MACE-MPA-0 (machine-learned potential) run on Cs2SnPbBr6 (space group P4/m) finished: mixing energy relative to CsPbBr₃ and CsSnBr₃ in the P4/mbm structure = 2.742 meV atom⁻¹